[HSE06] orthorhombic In2CdGeP4 (Pmn21, no. 31): enthalpy of formation = -0.24 eV per atom
[r²SCAN+rVV10] tetragonal Cd4MgTe5 (I-4m2, no. 119): enthalpy of formation = -0.62 eV per atom